First-principles data

Task: estimate the vdW-DF-cx result for neutral Vac_Pt in trigonal Ca6RhPt (P-31c) (32-atom supercell).
Answer: mean density of states in a window of roughly ±0.4 eV centred on EF 0.550 states/eV per atom